1. orthorhombic La3NiSi3(010) surface [Imm2], 8.7 Å film: hybrid DFT (HSE06) (remark: doubtful: it includes the strain energy of another functional's geometry) surface energy σ 1.37 J m-2
2. tetragonal FePt2(001) surface [I4/mmm], 22.6 Å film: DFT (r2SCAN) surface energy σ 1.60 J m-2
3. monoclinic BaAgBiS3 [P2_1/m]: HLE17 (remark: doubtful) mh* (harmonic average over directions) 1.821 m₀
4. tetragonal SrPt2ZnGe(100) surface [I-4m2], 8.7 Å film: DFT (r2SCAN) ⟨dNN⟩ 2.623 Å, distance between the top and bottom atomic planes of the slab 6.771 Å, shortest interatomic distance d_min 2.424 Å
5. cubic MgCo [Fd-3m], N_{i}^0, 24-atom cell, Mg-rich: r2SCAN+rVV10 (remark: doubtful: it includes the strain energy of another functional's geometry) E_f -0.97 eV
6. orthorhombic PtAu(100) surface [Cmmm], 5.6 Å film: DFT (r2SCAN) (remark: doubtful) density of electronic states g(E) within roughly 0.2 eV on either side of the Fermi level 0.646 states/eV per atom
7. tetragonal Rb2SiH5F(100) surface [I4mm], 5.7 Å film: DFT (r2SCAN) surface energy σ 0.22 J m-2
8. tetragonal HfIr5Al4(110) surface [P4/mmm], 4.2 Å film: BEEF-vdW (remark: doubtful: it includes the strain energy of another functional's geometry) surface energy σ 2.23 J m-2
9. trigonal RbCaVCl6 [P312]: PET-OMat-S (machine-learned potential) VRH shear modulus G 5.79 GPa, isotropic Young's modulus in the Voigt–Reuss–Hill (VRH) scheme 15.33 GPa, elastic stiffness constant C11 29.48 GPa, elastic stiffness constant C12 16.44 GPa, elastic stiffness constant C13 8.99 GPa, elastic stiffness constant C33 14.53 GPa
10. tetragonal ordered Hf0.5Zr0.5Au [P4mm], v_{Au}^0 (next to 8 Au, 2 Hf and 4 Zr), 32-atom cell, from the pure elements: PET-OMat-S (machine-learned potential) E_f 1.79 eV
11. tetragonal Rb2PdH4(100) surface [P4_2/mnm], 14.5 Å film: HISS (remark: doubtful: it includes the strain energy of another functional's geometry) surface energy σ 0.19 J m-2
12. pyrite-type tin dioxide [Pa-3], Zn_{Sn}, 1 in 16: optB88-vdW+U total spin moment per cell 2 μ_B, maximum local spin moment 0.157 μ_B
13. PuOsB4 [Cmmm]: PET-OMat-S (machine-learned potential) (remark: not the ground state) average volume per atom 10.3 Å³ per atom
14. tetragonal TiNbPdZn [P4mm]: DFT (r2SCAN) density of electronic states g(E) within roughly 0.4 eV on either side of the Fermi level 0.741 states/eV per atom
15. tetragonal CdZn2SeTe2 [I-4m2]: PBEsol+D3 computed Eg (direct) 0.941 eV
16. orthorhombic NbRuP(010) surface [Pnma], 7.4 Å film: r2SCAN+SOC (remark: doubtful: it includes the strain energy of another functional's geometry) surface energy σ 2.71 J m-2